We ran r2SCAN+rVV10 on SrLaTe₂ (P3̄m1, No. 164) and found that its resistivity times mean free path along worst axis is 935 ×10⁻¹⁶ Ω m². We ran r²SCAN on Ti₂AgN (Cmcm, No. 63) and found that its resistivity times mean free path along worst axis is 43.6 ×10⁻¹⁶ Ω m².